transition-state theory on HSE06-D3(BJ)//r2SCAN+rVV10 run on Ge(100) (2×1) reconstructed surface with every dimer atom capped by one H, reaction SiH4 → SiH3* + H*, 1.28 nm² surface unit cell, gas-phase pressure of 10 Pa (remark: r2SCAN+rVV10 missed its lab check on sticking probabilities; the product can fall back, so it assumes a further step that takes 1 s; with estimated vibrations) finished: log10 of the net rate per site in s⁻¹, ignoring competing reactions (150 °C) = -17.3, log10 of the net rate per site in s⁻¹, ignoring competing reactions (250 °C) = -13.4, log10 of the net rate per site in s⁻¹, ignoring competing reactions (350 °C) = -10.7, log10 of the net rate per site in s⁻¹, ignoring competing reactions (450 °C) = -9.1
r2SCAN-D4/SMD//B3LYP-D4 run on the aqueous oxidation of the Si-Si bond of Si(GeH3)2(OH)-SiH3 (a cluster model of SiGe) by H2O2, 3 further explicit waters, etchant at 1 mol/L, multistep oxidation (remark: this method missed its lab check; the change with temperature is unreliable) finished: log10 of the Eyring rate per bond in s⁻¹ (80 °C, 1 mol/L of etchant) = 1.7
rev-vdW-DF2 run on substitutional P at the Ti site 3.1 Å below the Si/Ti-terminated TiSi(210) surface, axes b < c < a, P relaxes off the site (remark: metastable, as a structure with a displaced host atom lies lower) finished: height of P above the clean surface's top atoms = -2.19 Å, displacement of P from the lattice site = 1.21 Å, distance from P to the nearest Si = 2.31 Å, distance from P to the nearest Ti = 2.38 Å, Bader charge of P = -1.14 e, largest displacement of a host atom = 0.72 Å
ωB97M-V without VV10//ωB97X-D3(BJ) run on gaseous AlCl(OEt), name: chloro(ethoxo)aluminium finished: dipole moment = 1.02 D
r2SCAN run on amorphous multicomponent oxide with In, Ga and Zn cations in a mole ratio of 5:1:6, O atom (neighbours Zn at 1.94 Å (which has 5 O), In at 2.04 Å (6 O), In at 2.18 Å (4 O); 3.98 Å from the defect) at an O vacancy (charge 0; the missing O was bonded to 2 In, 1 Ga and 1 Zn; nearest metals Ga at 1.6 Å, In at 1.8 Å, Zn at 2.3 Å, In at 2.7 Å and In at 3.5 Å) (remark: such values missed their lab check; a learned potential made the glass) finished: quadrupole coupling C_Q of ¹⁷O = 3.76 MHz, field-gradient asymmetry η = 0.68
transition-state theory on rev-vdW-DF2//r2SCAN+rVV10 run on clean ruthenium (0001) surface, reaction Hf(NMe2)4 → C8H23HfN4* + H* (by C-H scission; Hf(NMe2)4 = tetrakis(dimethylamido)hafnium) at a full inhibitor layer of N,N-dimethylaniline (bound by PhNMe2 → C8H10N* + ½ H2; 1.9 per nm²), 1.57 nm² surface unit cell, gas-phase pressure of 10 Pa (remark: not checked against measurements; assumes that the H is carried off; the inhibitors move aside, over an unknown barrier; with estimated vibrations) finished: log10 of the net rate per site in s⁻¹, ignoring competing reactions (150 °C) = -14.5, log10 of the net rate per site in s⁻¹, ignoring competing reactions (250 °C) = -13.0, log10 of the net rate per site in s⁻¹, ignoring competing reactions (350 °C) = -11.9
PBEsol run on Be-doped rock-salt MgO (3 Be replacing Mg in 16 formula units), T = 0 K, single domain, strain fixed at the zero-stress geometry, most favorable configuration found, SG Cm, pseudocubic a ≤ b ≤ c (remark: the same calculation in r2SCAN+rVV10 missed its lab check; r2SCAN+rVV10 misses the rise in permittivity seen in real (Be,Mg)O films) finished: lowest principal static permittivity = 9.25, middle principal static permittivity = 9.60, highest principal static permittivity = 10.1
rev-vdW-DF2 run on adsorbed Ta(CH3O)5 on Al-terminated Al3Ta(110) (remark: some starts fell apart, so it may be short-lived) finished: zero-point energy change on adsorption = 0.05 eV, net Bader charge on the adsorbate = -1.59 e, work function change on adsorption (one adsorbate per 1.86 nm²) = -1.00 eV, highest harmonic wavenumber of the adsorbate = 3028 cm-1
r2SCAN run on amorphous In-Ga-Zn oxide (In:Ga:Zn = 1:3:2), In atom (bonded to 5 O at 2.09 to 2.19 Å), defect-free, quenched sample 3 (remark: such values missed their lab check, which had only other elements; a learned potential made the glass) finished: quadrupole coupling C_Q of ¹¹⁵In = 136 MHz, field-gradient asymmetry η = 0.85
r2SCAN + spin-orbit coupling run on Au3Cd in Pm-3m, cubic (remark: not checked against measurements) finished: electron-phonon coupling constant λ = 0.413, transport electron-phonon coupling constant λ_tr = 0.453, logarithmic average phonon energy ω_log = 6.82 meV
ωB97M-V//ωB97X-D3(BJ) run on gas-phase dissociative electron attachment e⁻ + WEtCl5 → WCl5 + C2H5⁻ (remark: not checked against measurements) finished: thermochemical threshold energy at 0 K = 1.03 eV
optB88-vdW//rev-vdW-DF2 run on reaction Rh(CH3CH(CH2)CH3)F* → Rh(CH3CH(CH2)CH3)* + F* on Al/Rh-terminated RhAl(110) (remark: the same calculation in rev-vdW-DF2 missed its lab check) finished: activation barrier from the adsorbed reactant = 0.24 eV
ωB97M-V//ωB97X-D3(BJ) run on the gas-phase dissociation ZrCl3(OMe)⁻ → ZrCl3⁻ + OCH3 (remark: not checked against measurements; a ground state's spin is unsure) finished: dissociation energy at 0 K = 4.56 eV
ωB97X-D3(BJ) run on gaseous TaCl3(OtBu)⁻, singlet, anion of: (tert-butoxo)trichlorotantalum finished: zero-point energy = 3.516 eV
HSE06 run on wurtzite ZnO in P63mc, interstitial N, charge +1, spin 1, about Cs symmetry, nucleus: N with 1 O at 1.25 Å and 2 Zn at 2.07 Å, part of the defect and with the most spin finished: net p spin on the atom (in its PAW sphere) = 0.796 electrons
ωB97M-V//ωB97X-D3(BJ) run on gas-phase fragmentation of the rearranged HfH3Cl⁺ cation to H⁺ and neutral HfH2Cl (remark: not checked against measurements) finished: dissociation energy at 0 K = 7.75 eV
r2SCAN+rVV10//rev-vdW-DF2 run on reaction Ru(tmm)(CO)3(g) + 3 [AlH(CH3)2]2(g) → RuAl6(s) + CH3C(CH2)CH3(g) + 3 CO(g) + 2 H2(g) + 12 CH3(g), tmm: trimethylenemethane (remark: this method missed its lab check, putting depositions too far uphill) finished: electronic reaction energy = 20.63 eV, reaction free energy with each gas at 1 bar (200 °C) = 10.23 eV, reaction free energy with each gas at 1 bar (300 °C) = 8.32 eV, reaction free energy with each gas at 1 bar (400 °C) = 6.43 eV
r2SCAN+rVV10//rev-vdW-DF2 run on the reaction Al(CH3)Cl2* → Al(CH3)Cl* + Cl* on Al/Ni-terminated NiAl(110) (remark: the same calculation in rev-vdW-DF2 missed its lab check) finished: activation barrier from the adsorbed reactant = 0.34 eV, energy of the transition state relative to the gas-phase reactant = -1.35 eV
PBEsol on r2SCAN geometries run on BeO in P63mc, I2 stacking fault on (0001), under 3% compressive strain along the plane's normal, counting the work against that constant stress finished: step in an electron's potential energy across the fault (going towards the cation face) = -0.373 eV
binary-encounter-Bethe (BEB) theory on Hartree-Fock orbitals with an ωB97M-V threshold run on gaseous GeCl3, name: trichlorogermyl radical (remark: not checked against measurements) finished: electron-impact ionization rate coefficient (Maxwellian electrons, kT = 2 eV) = 2e-16 m³/s, electron-impact ionization rate coefficient (Maxwellian electrons, kT = 3 eV) = 1.9e-15 m³/s, electron-impact ionization rate coefficient (Maxwellian electrons, kT = 5 eV) = 1.5e-14 m³/s, electron-impact ionization rate coefficient (Maxwellian electrons, kT = 10 eV) = 8.1e-14 m³/s
HSE06-D3(BJ)//r2SCAN+rVV10 run on amorphous Si3N4 with 4.3 NH2 and 4.3 NH per nm², reaction N-H* + Hf(NMe2)4 → N-Hf(NMe2)3* + HNMe2 (first ligand exchange), 1.16 nm² slab cell (remark: r2SCAN+rVV10 missed its lab check on barriers; its edge-sharing tetrahedra may be unusually reactive; one patch of a glass that a learned potential made) finished: transition-state energy (relative to the separated reactants) = -0.89 eV, reverse barrier (from the adsorbed products) = 0.64 eV, overall barrier (largest rise from any state to a later one, desorption included) = 0.60 eV
ωB97X-D3(BJ) run on gaseous WCp(CO)2(NO)⁺, doublet, cation of: dicarbonyl(cyclopentadienyl)(nitrosyl)tungsten finished: shortest W-C distance (center to ligand) = 2.087 Å, longest W-C distance (center to ligand) = 2.366 Å, W-N distance = 1.819 Å, C-W-C angle = 96 degrees, smallest C-W-Cp angle = 122 degrees, largest C-W-Cp angle = 123 degrees
LAK on r2SCAN geometries run on amorphous InGaZnO4 of low density (5.24 g/cm³), O atom (bonded to 2 In and 1 Ga; to 2 In, 1 Ga and 1 Zn without the defect; 3.06 Å from the defect) at an O vacancy holding two H (charge +2; as one H on metal and a hydroxyl; the missing O was bonded to 2 In and 1 Ga; nearest metals Ga at 1.8 Å, In at 2.3 Å, In at 2.4 Å, Ga at 3.2 Å and In at 3.4 Å) (remark: such values missed their lab check; a learned potential made the glass) finished: quadrupole coupling C_Q of ¹⁷O = 3.05 MHz
B2GP-PLYP-D3(BJ)//ωB97X-D3(BJ) run on gas-phase dissociative ionization e⁻ + Sc(OMe) → Sc⁺ + OCH3 + 2 e⁻ (remark: not checked against measurements; spin-contaminated) finished: thermochemical threshold energy at 0 K = 10.99 eV
PW6B95-D3(BJ)//ωB97X-D3(BJ) (ωB97X-V for some structures) run on Ru(C6H6)···CH3CH2I precursor complex on the gas-phase oxidative-addition pathway to Ru(C2H5)(C6H6)I, spin multiplicity 3 (remark: not checked against measurements) finished: enthalpy at 298 K relative to the separated reactants = -89.3 kJ/mol
HSE06 on r2SCAN+rVV10 geometries run on ZB Ga0.75Sc0.25N containing 8.33% yttrium (cation basis), zero pressure, one Ga32Sc12Y4N48 SQS (remark: this method missed its lab check) finished: theoretical band gap (counting any defect levels) = 3.44 eV
PBEsol run on perovskite-phase SrTiO3 with Ca occupying 4 of the Sr sites in 8 formula units, (001)-oriented film, 0% biaxial epitaxial strain, one SQS supercell, Pm symmetry, apc ≤ bpc (remark: the same calculation in PBEsol on the r2SCAN+rVV10 structure missed its lab check; for one orientation of the dopants) finished: optical permittivity along a = 5.69, optical permittivity along b = 6.01, optical permittivity along c = 6.11
optB88-vdW//rev-vdW-DF2 run on Zn(C2H5)(acac) adsorbed on the Rh(111) surface, acac: acetylacetonate (remark: the same calculation in rev-vdW-DF2 missed its lab check on binding energies) finished: harmonic free energy of adsorption at 10 Pa (200 °C) = -0.85 eV, harmonic free energy of adsorption at 10 Pa (300 °C) = -0.53 eV, harmonic free energy of adsorption at 10 Pa (400 °C) = -0.20 eV
rev-vdW-DF2 run on Mo_Sc in ScSi(010) (Sc termination, depth 2.6 Å), axes c < a < b (remark: run without spin, though it may be magnetic) finished: height of Mo above the clean surface's top atoms = -2.52 Å, displacement of Mo from the lattice site = 0.10 Å, distance from Mo to the nearest Si = 2.67 Å, distance from Mo to the nearest Sc = 3.07 Å, Bader charge of Mo = 0.16 e, largest displacement of a host atom = 0.13 Å
r2SCAN run on Nb3Si2 in P4/mbm, tetragonal, r²SCAN geometry finished: ballistic conductance per area (across the (001) plane) = 0.446 ×10¹⁵ S/m², ballistic conductance per area (across the (100) plane) = 0.646 ×10¹⁵ S/m², ballistic conductance per area (across the (110) plane) = 0.620 ×10¹⁵ S/m², ballistic conductance per area (across the (101) plane) = 0.505 ×10¹⁵ S/m², ballistic conductance per area (across the (111) plane) = 0.533 ×10¹⁵ S/m²
ωB97M-V//ωB97X-D3(BJ) run on reactant complex of the gas-phase oxidative addition WCp2 + Si2H6 → W(SiH3)2Cp2, spin multiplicity 3 (remark: not checked against measurements; strong spin-orbit coupling is left out) finished: enthalpy at 298 K relative to the separated reactants = -11.7 kJ/mol
r2SCAN ΔSCF run on CuAu-I ordered In0.5Ga0.5As, (V(As) + V(In)) complex, In and Ga in alternate (001) planes (the real alloy is mostly random), charge 0, atom: In with 3 As at 2.57 to 2.60 Å, 3.1 Å from the defect (remark: such values missed their lab check, which had only other elements; one k-point can split like atoms by about 0.3 eV; less sure, as charge may have moved towards the hole) finished: core-level In 3d binding-energy shift (relative to the perfect crystal) = 0.61 eV, final-state (screening) part of the In 3d shift (relative to the perfect crystal) = -0.03 eV